(101) surface of α-cristobalite SiO2 with a single-silanol density of 4.9 nm⁻², C atom (in a molecule with no bond to the surface; bonded to 2 H, N and C; one of 4 alike) of intact adsorbed SiH2(NEt2)2, adsorbed at an areal density of 0.61/nm² | HSE06 ΔSCF on r2SCAN+rVV10 geometries (remark: its lab check passed, but had no case like this) | C 1s BE (vs. E_vac of the adsorbate-free surface, one-point calibration to experiment) 291.64 eV